formula & symmetry & system & theory & mean outward shift of the defect site's first shell of neighbours [Å] & largest shift of a host atom [Å] \\
\hline
Cd$_3$ZnSe$_4$ & P3m1, trigonal & neutral cadmium antisite on the selenium site (site 4 of 4), simulation box of 32 atoms & GGA-PBE & 0.153 & 0.518 \\